Compound  Case  Functional  Remark  Zero-point energy contribution to the forward reaction barrier for hydrogen (¹H) [eV]  Zero-point energy correction to the forward activation energy, with deuterium [eV]  ZPE correction to the reverse activation energy (H) [eV]  ΔZPE of the reverse barrier with deuterium [eV]  ZPE correction to the reaction energy (H) [eV]  ZPE correction to the reaction energy (D) [eV]
missing O atom near the SiO2-on-4H-SiC interface on the polar faces (model 3)  0.6 Å into the amorphous SiO2 from interface 2, the C face, (000-1), of 4H-SiC against SiO2, total charge 0, reaction: Si-C + HF → Si-F + H-C  r2SCAN  one path at one site in one model; may include a change elsewhere in the stack; only H's modes are counted, with one too many at the saddle; not checked against measurements  -0.132  -0.093  -0.136  -0.096  0.004  0.003